Simulation summary

We ran r2SCAN+rVV10 on the etch step (*O)2SiF2 + HF(g) + NH3(g) → (*O)SiF3 + *OH + NH3(g) (HF breaking the Si-O back bond, with NH3 as the proton's relay) on F-covered SiO2(0001) (α-quartz, 9.7 F/nm²) (1.44 nm² cell) (remark: the saddle covers only a later part of the step) and found that its change in the slab's outward dipole per simulation cell on going from the unreacted surface to the saddle point is 0.55 e Å.

When the etch step (*Si)GeH2Cl + HF(g) → *SiH + GeH2ClF(g) (HF breaking the last Ge-Si back bond) on H-terminated Si(111) (one H per surface Si atom) (1.15 nm² cell) is calculated with r2SCAN+rVV10, the change in the slab's outward dipole per simulation cell on going from the unreacted surface to the saddle point is -0.10 e Å, the TS Hirshfeld charge (reacting Si atom) is -0.03 e, the TS Hirshfeld charge (reacting Ge atom) is 0.37 e, the TS Hirshfeld charge (reacting F atom) is -0.14 e, the TS Hirshfeld charge (reacting H atom) is 0.06 e and the change in outward dipole moment per cell after the reaction step and removal of any gaseous product, relative to the surface before the step is 0.18 e Å.

We ran r2SCAN+rVV10 on the etch step (*N)2(*NH)Zr(NH2) + HF(g) → (*N)2(*NH)ZrF + NH3(g) (HF replacing NH2; Zr in place of the reacting Si atom; the site also has a dative bond to *NH) on (0001) surface of β-Si3N4 terminated by NH2 (6.0 nm⁻²) and NH (6.0 nm⁻²) (1.50 nm² cell) and found that its change in outward dipole moment per cell after the reaction step and removal of any gaseous product, relative to the surface before the step is -0.22 e Å.